formula & case & functional & remark & NQCC C_Q for ¹⁷O [MHz] & quadrupole asymmetry parameter η \\
\hline
reduced-density amorphous InGaZnO$_4$ (ρ = 5.53 g cm⁻³) & O atom (bonded to 1 Ga and 2 Zn; to 1 In, 1 Ga and 2 Zn without the defect; 2.90 Å from the defect) at an O vacancy holding one H (charge -1; as H on metal; the missing O was bonded to 2 In and 1 Ga; nearest metals Ga at 2.0 Å, In at 2.6 Å, In at 2.9 Å, Ga at 2.9 Å and Zn at 3.3 Å) & DFT (r2SCAN) & such values missed their lab check; a learned potential made the glass; metals trap two of the electrons, and in HSE06 such forms are almost never as stable as charge +1 & -4.61 & 0.73 \\